CoNi2Si6 [I4/mmm], (100) surface, 3.8 Å film | DFT-LDA (remark: doubtful: it includes the strain energy of another functional's geometry) | surface energy: 1.77 J m-2
CoPd intermetallic [No. 187], (11-20) slab, 7.9 Å film | GGA-PBEsol | net spin moment: 1.13 μB per atom
anatase TiO2 [I41/amd], (110) surface, 9.3 Å film | RPBE (remark: doubtful: it includes the strain energy of another functional's geometry) | surface energy: 0.89 J m-2; vs measured: TiO2 (anatase, I41/amd): mean surface energy 0.7 J/m²
monoclinic Li<sub>2</sub>SO<sub>4</sub>, (100) slab, 8.1 Å film | r²SCAN+D4 | E<sub>vac</sub> − E<sub>VBM</sub>: 7.57 eV
21R-SiC [R3m], Ga substituting for Si (site 1 of 7), 4.76% Ga | GGA-PBEsol | a-axis lattice constant: 3.089 Å | c lattice constant: 53.09 Å | mean dopant–neighbour distance over the 4 closest atoms: 1.999 Å | relative variation of the volume per atom: 0.894 %
MnFePtNi intermetallic [No. 99], (110) slab, 7.6 Å film | GGA-PBEsol | net spin moment: 1.93 μB per atom
Al5SbP3As [P1] | MACE-MPA-0 (machine-learned potential) | ΔE<sub>f</sub>: -0.49 eV/atom
Ga2AlN3 [P3m1], (11-20) surface, 8.0 Å film | SevenNet-l3i5 (machine-learned potential) | surface energy: 1.86 J m-2
GeSi<sub>3</sub> [No. 8] | r²SCAN | a-axis lattice constant: 13.97 Å | cell parameter along the b axis: 3.885 Å | c lattice constant: 6.373 Å | conventional-cell β: 96.68 °
SiGe [No. 164], substitutional boron on the silicon site (next to 4 Si), under -1.2% of biaxial strain in the (0001) plane, 1 in 16 | r²SCAN (remark: doubtful: it includes the strain energy of another functional's geometry) | substitutional energy: 0.77 eV
Zr<sub>8</sub>S<sub>12</sub>Te<sub>3</sub>Se, ultrathin sheet | GGA-PBEsol | average distance from each atom to its closest neighbor: 2.580 Å | distance between the outermost atomic planes: 3.365 Å | a-axis lattice constant: 12.75 Å | cell parameter along the b axis: 14.68 Å | avg. distance from Se to its 3 NNs: 2.685 Å | avg. distance from Te to its 3 NNs: 2.904 Å
NaSn<sub>5</sub> intermetallic [No. 113], substitutional cadmium on the tin site (5-fold site), 5% Cd | GGA-PBEsol | a-axis lattice constant: 6.229 Å | c lattice constant: 9.026 Å | mean dopant–neighbour distance over the 5 closest atoms: 2.850 Å | relative variation of the volume per atom: 0.785 %